DFT results

GaAs, Pt incorporated on the Ga sublattice, charge -2, spin 1/2, about Cs symmetry, nucleus: As with 1 Pt at 2.42 Å and 3 Ga at 2.43 to 2.44 Å, 2.42 Å from the atom with the most spin by PBEsol on HSE06 geometries (remark: rough, as it's sensitive to the k-mesh) → quadrupole coupling constant e²qQ/h of ⁷⁵As -5.60 MHz